{"formula": "HgGaBS4", "sg": "I-4, tetragonal", "xc": "r²SCAN+rVV10", "net magnetic moment [μB/atom]": 0.00}
{"formula": "VFe2Os", "sg": "F-43m, cubic", "xc": "DFT (r2SCAN)", "net magnetic moment [μB/atom]": 1.27}
{"formula": "CuBe2AlSe4", "sg": "Pmn2_1, orthorhombic", "xc": "hybrid DFT (HSE06)", "net magnetic moment [μB/atom]": 0.00}
{"formula": "Mg2Cu2ZnSi", "sg": "C2/m, monoclinic", "xc": "DFT (r2SCAN)", "net magnetic moment [μB/atom]": 0.00}
{"formula": "HoPd2Sb", "sg": "Fm-3m", "xc": "DFT (r2SCAN)", "remark": "4f moments left out", "net magnetic moment [μB/atom]": 0.00}
{"formula": "Al2VO4(PO4)", "sg": "Amm2", "xc": "r²SCAN+U", "net magnetic moment [μB/atom]": 0.00}
{"formula": "NaTaO3", "sg": "Fddd", "xc": "DFT (r2SCAN)", "net magnetic moment [μB/atom]": 0.00}
{"formula": "SrC2-II", "sg": "C2/c", "xc": "DFT (r2SCAN)", "net magnetic moment [μB/atom]": 0.00}
{"formula": "Lu(OH)Br2", "sg": "P-1", "xc": "r²SCAN+D4", "net magnetic moment [μB/atom]": 0.00}
{"formula": "CsCa(OH)3", "sg": "R3, rhombohedral", "xc": "r²SCAN+rVV10", "net magnetic moment [μB/atom]": 0.00}
{"formula": "Sr4FeSnO8", "sg": "P4/mmm, tetragonal", "xc": "DFT (r2SCAN)", "remark": "the magnetic order is undecided", "net magnetic moment [μB/atom]": 0.27}
{"formula": "LaRu3As2", "sg": "P6/mmm, hexagonal", "xc": "DFT (r2SCAN)", "net magnetic moment [μB/atom]": 0.00}
{"formula": "cesium hexafluorobismuthate", "sg": "F-43m, cubic", "xc": "DFT (r2SCAN)", "net magnetic moment [μB/atom]": 0.00}
{"formula": "LaMn6O12", "sg": "R-3, rhombohedral", "xc": "r²SCAN+U", "net magnetic moment [μB/atom]": 1.11}
{"formula": "Rb2Au2Zn", "sg": "Cmcm, orthorhombic", "xc": "DFT (r2SCAN)", "net magnetic moment [μB/atom]": 0.00}
{"formula": "CsFeSi2O6", "sg": "Fdd2, orthorhombic", "xc": "DFT-PBE", "net magnetic moment [μB/atom]": 0.00}
{"formula": "NaLiCl2", "sg": "P4_12_12, tetragonal", "xc": "DFT (r2SCAN)", "net magnetic moment [μB/atom]": 0.00}
{"formula": "Cs3MnS4", "sg": "I-43m, cubic", "xc": "DFT-PBE", "net magnetic moment [μB/atom]": 0.00}
{"formula": "Sc4Ir7Ge6", "sg": "Im-3m, cubic", "xc": "DFT (r2SCAN)", "net magnetic moment [μB/atom]": 0.00}
{"formula": "cesium tetrafluoroargentate(III)", "sg": "I4/mcm, tetragonal", "xc": "r²SCAN+rVV10", "net magnetic moment [μB/atom]": 0.00}
{"formula": "LiNbN2", "sg": "I41/amd", "xc": "r²SCAN+rVV10", "net magnetic moment [μB/atom]": 0.00}
{"formula": "CsNaTe", "sg": "P4/nmm, tetragonal", "xc": "hybrid DFT (HSE06)", "net magnetic moment [μB/atom]": 0.00}
{"formula": "KCrO(SO4)", "sg": "C2/c, monoclinic", "xc": "r²SCAN+U", "remark": "the magnetic order is undecided", "net magnetic moment [μB/atom]": 0.00}
{"formula": "manganese orthotellurate", "sg": "R-3, rhombohedral", "xc": "r²SCAN+U", "net magnetic moment [μB/atom]": 0.00}